We ran N12 on the (10-10) surface of Cd6Se5Te (P31m) (6.5 Å film) and found that its VBM depth below vacuum is 5.5 eV.